Formula & Symmetry & System & Functional & Remark & Result & experiment \\
\hline
ordered In$_{0.5}$Ga$_{0.5}$P & Pmn2$_{1}$ & (100) face, film thickness 8.1 Å & GGA-PBE & - & mean distance to the nearest neighbour 2.401 Å; distance between the film's outermost nuclei 6.716 Å; shortest distance between two atoms 2.325 Å & - \\
Sn3Si3N8 & P-6 & neutral N vacancy (next to 1 Si), 28-atom cell & BLYP & doubtful & net spin moment of the cell 0.221 μB; largest spin moment on one atom 0.052 μB & - \\
BiSbSTe$_{2}$ & R3m & free-standing 2D crystal, 1L nanosheet & DFT-LDA & - & calculated band gap 0.83 eV & - \\
TiBr3 & R-3 & sheet, 1 layer & r²SCAN+rVV10 & - & net moment 0.25 μB/atom & - \\
CaAlGa3O7 & P1 & - & MACE-MPA-0+D3(BJ) (machine-learned potential) & - & bulk modulus 100 GPa & - \\
palladium & Fm$\bar{3}$m & (001) face, film thickness 11.6 Å & BLYP & - & work function 4.92 eV & Pd (Fm-3m): work function = 5.1 eV \\
RhNiAl$_{2}$ & P4/mmm & - & PET-OMat-S (machine-learned potential) & - & volume 12.8 Å³/atom & - \\
Mg$_{2}$Sb$_{3}$ & P$\bar{3}$m1 & - & GGA-PBE & - & calculated band gap 0.00 eV & - \\
Hg$_{4}$TiGeSe$_{8}$ & C2 & - & SevenNet-0 (machine-learned potential) & - & bulk modulus 19 GPa & - \\
CdZn$_{2}$SSe$_{2}$ & Cm & (010) face, film thickness 8.1 Å & MACE-MPA-0 (machine-learned potential) & - & surface energy 0.28 J/m2 & - \\
ordered In$_{0.25}$Ga$_{0.75}$Te & P3m1 & Te$_\text{i}^{×}$ defect, supercell of 32 atoms & PBE+D3(BJ) & - & largest shift of a host atom 1.335 Å & - \\
ordered Al$_{0.75}$In$_{0.25}$N & P$\bar{4}$3m & Sn$_\text{In}$ defect, sublattice concentration 1/4 & r2SCAN meta-GGA & doubtful & net spin moment of the cell 0.312 μB; largest spin moment on one atom 0.016 μB & - \\
ordered Hf$_{0.75}$Ti$_{0.25}$O$_{2}$ & Immm & (001) face, film thickness 10.0 Å & DFT-LDA & - & mean distance to the nearest neighbour 1.961 Å; distance between the film's outermost nuclei 9.200 Å; shortest distance between two atoms 1.777 Å & - \\
HgMg$_{4}$ZnS$_{4}$Se$_{2}$ & Cm & N$_\text{S}$ defect (site 1 of 4), sublattice concentration 1/8 & r2SCAN meta-GGA & doubtful & substitution energy 3.94 eV & - \\
HfTiC & Cmmm & - & GGA-PBE & - & density of states within about 0.2 eV of the Fermi level 0.597 states/eV per atom; shear modulus (Hill average) 105.7 GPa; Young's modulus (Hill average) 265.4 GPa & - \\
altaite (lead telluride) & - & - & GGA-PBE & - & calculated widest gap near the Fermi level 0.802 eV; calculated gap between filled and empty levels 0.802 eV & band gap = 0.32 eV (298 K) \\
nickel monoaluminide & - & (110)-oriented film, approx. thickness 8 Å, Ga instead of the outermost Al & GGA-PBEsol & - & mean distance to the nearest neighbour 2.435 Å; height between the outermost atoms 6.291 Å; distance from a replaced site to the nearest atom of the rest of the film 2.486 Å & - \\
β-aluminum titanate & Cmcm & - & r2SCAN meta-GGA & - & energy of formation -3.30 eV/atom & formation enthalpy = -2625.5 kJ/mol (298 K) \\
InBP2 & P-4m2, #115 & Zn replacing B, 1 in 8 & optB88-vdW & doubtful: it includes the strain energy of another functional's geometry & substitution energy -1.23 eV & - \\
HfTiS2Se2 & P2/m & sheet, 3 layers & rVV10 & - & ionization energy 5.71 eV & - \\
Pb$_{5}$S$_{3}$SeTe & R3m & - & GGA-PBEsol & - & calculated band gap 0.28 eV & - \\
hexagonal diamond (carbon) & - & (10$\bar{1}$1) face, 16.4-Å-thick slab passivated with hydrogen & non-SCC DFTB+LJ (tight binding) & - & calculated smallest direct gap 7.625 eV & bulk C (diamond, Fd-3m): smallest direct gap = 7.3 eV \\
rocksalt hafnium carbide & - & (001) face, film thickness 20.9 Å & DFT-LDA & - & density of states within about 0.2 eV of the Fermi level 0.119 states/eV per atom & - \\
ordered Mg$_{0.5}$Cd$_{0.5}$Se & R3m & (11$\bar{2}$0) face, film thickness 6.5 Å & GGA-PBE & - & electron affinity 3.87 eV & - \\